DFT results

Formula, Case, Theory, Result
interstitial B at the Σ3 (112)[1-10] symmetric tilt grain boundary in fluorite CoSi2, GB solute coverage = 0.96 atoms nm⁻², DFT (r2SCAN), minimum B-Si distance 2.04 Å; minimum B-Co distance 2.18 Å; QTAIM (Bader) atomic charge of the B solute -1.57 e; solute-induced expansion normal to the boundary (relative to the clean boundary) -0.02 Å
boron incorporated interstitially at the boundary between (011) twins in the C54 phase of TiSi₂, "areal solute density 3.53 atoms/nm², lattice parameters ordered a < b < c", DFT (r2SCAN), minimum B-Si distance 1.99 Å; minimum B-Ti distance 2.47 Å; QTAIM (Bader) atomic charge of the B solute -2.39 e; solute-induced expansion normal to the boundary (relative to the clean boundary) 0.13 Å